1. WMo3N6 (space group P63/mcm): DFT-r2SCAN calculated density 8.62 g/cm³, E_compound − E_competing phases -38 meV per atom, E_coh per atom 5.93 eV atom⁻¹, electronic DOS g(E_F) 0.02 per eV per atom